TiN(001)/amorphous HfO2/TiN(001) with an excess of 5.2 O atoms nm⁻², Ti atom (bonded to 6 N at 2.11 to 2.15 Å; 4.3 Å into the electrode from the electrode's outer plane) in a stack; LAK ΔSCF on r2SCAN geometries (remark: atoms' shifts narrowly missed their lab check; one small model of the interface; the stack has a lower, rebuilt form); core-level Ti 2p3/2 binding energy (from the Fermi level, calibrated to one measured line): 454.94 eV; core-level Ti 2p binding-energy shift (relative to the mean line inside the electrode): 0.01 eV